Calculations on B<sub>2</sub>NbSc [Amm2, No. 38] with DFT (r2SCAN) yield a volumetric mass density of 5.40 g cm⁻³, an energy relative to the most stable decomposition products of 114 meV per atom, an atomization energy per atom of 6.37 eV atom⁻¹ and a density of states at the Fermi level of 0.50 per eV per atom.